Simulation summary

At the r2SCAN meta-GGA level, the Al-H pair (Al on Cu's site and interstitial H) in Cu (copper) in Fm3̄m (separated by 2.03 Å, 4 host atoms adjacent to both, 5 Cu around H, 108-site supercell) shows a shortest H-Cu distance of 1.72 Å.